DFT (r2SCAN) run on YAu₂Tl (#225) finished: formation energy = -0.62 eV/atom
rigid-ion Morse (force field) run on TiSi₂O₆ (#21), -2.25% biaxial strain in the (100) plane, other dimensions held finished: energy relative to the unstrained cell = 13.26 meV/atom, mean in-plane stress, positive in tension = -6.305 GPa